DFT results

Q: What does r2SCAN+D3(BJ) give for a neutral H interstitial in CaSb2O4 in C2/m (28-atom cell)?
A: The largest shift of a host atom is 0.487 Å.